First-principles data

solid Cu(hfac)2(C5H6N2) (C5H6N2 has SMILES Cc1ccncn1), molecular solid crystallizing in I41/a, primitive cell containing 8 formula units by rev-vdW-DF2 => dens. 1.948 g/cm^3, lattice constant a 18.754 Å, lattice constant c 22.177 Å